DFT results

crystal	symmetry	system	method	remark	result	measured
tetragonal TlRe3Te4Cl2	I-4m2	-	r2SCAN+rVV10	-	formation enthalpy -0.4 eV atom⁻¹	-
orthorhombic VNi6Rh	Cmmm	-	r2SCAN	-	magnetic moment per atom 0.3 μB/atom	-
trigonal Li3ScO3	P-31m	-	r2SCAN	-	cell volume per atom 10 Å3/atom	-
tetragonal RbPb2AuO4	P4mm	-	HSE06	-	calculated VBM–CBM gap 2.8 eV	-
Mn9O8Cl2	P-4m2	-	r2SCAN	-	formation enthalpy -1.8 eV atom⁻¹	-
orthorhombic PbS	Pnma	-	r2SCAN+rVV10	-	formation enthalpy -0.7 eV atom⁻¹	PbS (Fm-3m): formation enthalpy -98.6 kJ/mol (298 K)
cubic Ba2MnTcO6	Fm-3m	-	r2SCAN+U	-	site magnetic moment (max.) 4.17 μ_B; saturation magnetisation μ_0M_s 0.34 T; absolute spin polarisation at the Fermi level 98 %; energetic preference for ferromagnetism over the lowest-lying alternative ordering 53.3 meV per magnetic atom	-
YFe3CoB4	P21/m	no spin	r2SCAN	-	incompressibility 251 GPa	-
RuMo2Se4	P-1	-	r2SCAN	-	cell volume per atom 22 Å3/atom	-
CsNaCrF6	F-43m	-	r2SCAN+U	the magnetic order is undecided	site magnetic moment (max.) 1.64 μ_B; saturation magnetisation μ_0M_s 0.15 T; energetic preference for ferromagnetism over the lowest-lying alternative ordering 0.0 meV per magnetic atom	-
monoclinic LaVO3	C2/c	-	r2SCAN+U+rVV10	-	magnetic moment per atom 0.0 μB/atom	-
tetragonal SrMnSbF	P4/nmm	-	r2SCAN	-	calculated density 5.32 g cm⁻³; E_hull (compound itself excluded from the hull) -44 meV atom⁻¹; cohesive energy 4.17 eV atom⁻¹	-
tetragonal KMgPO4	I-4	-	HSE06	-	calculated VBM–CBM gap 6.5 eV	-
Fe6Co9Cu	P4/mmm	-	r2SCAN	-	site magnetic moment (max.) 3.04 μ_B; saturation magnetisation μ_0M_s 2.16 T; absolute spin polarisation at the Fermi level 25 %; energetic preference for ferromagnetism over the lowest-lying alternative ordering 89 meV per magnetic atom	-
K3Na2Mn3F12	Pmm2	-	r2SCAN+U	-	formation enthalpy -3.0 eV atom⁻¹	-
orthorhombic WCoSi	Cmcm	-	PBE	-	cell volume per atom 12 Å3/atom	-